Calculated properties

formula	space group	functional	energy of formation [eV per atom]	experiment
Y3PtTeI2	R3m	r2SCAN+rVV10	-1.46	-
AlB2-type niobium diboride	-	r²SCAN	-0.75	formation enthalpy = -246.9 kJ/mol (hexagonal)